(101) face of α-cristobalite (SiO₂) bearing 4.9 single silanols (≡Si–OH) per square nanometre, reaction Al-O-H* + SiH(NMe2)3 → Al-O-SiH(NMe2)2* + HNMe2 (next cycle's ligand exchange; following O-H* + AlMe3 → O-AlMe2* + CH4 and then O-AlMe2* + H2O → O-AlMe(OH)* + CH4 and then O-AlMe(OH)* + H2O → O-Al(OH)2* + CH4; the grafted Al is bonded to one O and one OH of the surface), computational cell spanning 1.63 nm^2
functional: RPBE//r2SCAN+rVV10
remark: r2SCAN+rVV10 missed its lab check on barriers; the saddle covers only part of the step; the starting surface has a lower form
energy barrier relative to the adsorbed reactants: 0.77 eV
transition state energy ETS referenced to the non-interacting reactants: 0.91 eV
Ea,rev (from adsorbed products): 1.04 eV
overall Ea (max. rise from any state to a later state, incl. desorption): 0.91 eV